rev-vdW-DF2 run on hydroxylated α-cristobalite SiO2(101) (single silanols, 4.9 OH/nm²), band of the Si-O stretch of O bonded to two Si (mixed with the O-Si stretch of SiH3 bonded to O; one mode per cell) at the reacting site after the step O-H* + SiH3(NiPr2) → O-SiH3* + HNiPr2, cell area 1.6 nm² (remark: the product may have lower forms) finished: average bond length for the stretching mode = 1.623 angstrom
hybrid DFT (HSE06) run on C [Fd-3m], O on C's site next to a vacancy of C, charge 0, spin 1, about C3v symmetry, nucleus: C with 4 C at 1.54 to 1.55 Å, 2.45 Å from the atom with the most spin, mean of 6 alike finished: ¹³C hyperfine A-tensor eigenvalue closest to zero = 12.2 MHz, intermediate-magnitude principal value of the ¹³C hyperfine tensor = 12.2 MHz, largest-magnitude principal value of the ¹³C hyperfine tensor = 18.0 MHz, part of the ¹³C hyperfine constant a_iso due to core-electron spin polarization = -1.75 MHz